Task: estimate the PBEsol at r2SCAN's lattice result for a W_Hf-C_O pair in ordered Hf0.5Zr0.5O2 [Pc] (C1-symmetry defect of charge -1 at a 3-fold coordinated oxygen site, polar orthorhombic structure with alternating (001) layers of hafnium and zirconium).
Answer: carbon–tungsten bond distance in the defect center 1.809 Å